crystal; space group; case; method; result
trigonal Nb₃TeBr₄Cl₃; P3m1; -; r²SCAN+rVV10; "mass density 4.80 g cm⁻³; energy relative to competing phases 2 meV/atom; crystal binding energy relative to isolated atoms 4.25 eV per atom"
triclinic CuFe₂(AsO₄)₂(OH)₂; P1̄; -; r²SCAN+U; "mass density 4.34 g cm⁻³; energy relative to competing phases -22 meV/atom"
rhombohedral BaTi₆S₈; R3̄; spin-paired calculation; DFT-PBE; "mass density 3.67 g cm⁻³; crystal binding energy relative to isolated atoms 5.32 eV per atom; DOS at the Fermi level 1.31 per eV per atom"
cubic Ti₂VCo; Fm3̄m; -; DFT-r2SCAN; "mass density 5.95 g cm⁻³; energy relative to competing phases 48 meV/atom; crystal binding energy relative to isolated atoms 4.85 eV per atom; DOS at the Fermi level 0.79 per eV per atom"
monoclinic Li₃GdCl₆; C2; -; r²SCAN+rVV10; "mass density 2.98 g cm⁻³; energy relative to competing phases 37 meV/atom; crystal binding energy relative to isolated atoms 4.02 eV per atom"
rhombohedral Gd(NH₂)₃; R3̄c; -; r²SCAN+rVV10; "mass density 3.74 g cm⁻³; energy relative to competing phases 4 meV/atom; crystal binding energy relative to isolated atoms 3.93 eV per atom"
monoclinic CuNi₂O₄; P2/m; -; DFT-r2SCAN; "mass density 5.77 g cm⁻³; energy relative to competing phases 55 meV/atom; crystal binding energy relative to isolated atoms 4.46 eV per atom"
orthorhombic RbTe₆; Cmmm; -; r²SCAN+rVV10; "mass density 5.50 g cm⁻³; energy relative to competing phases 86 meV/atom; crystal binding energy relative to isolated atoms 2.50 eV per atom; DOS at the Fermi level 0.17 per eV per atom"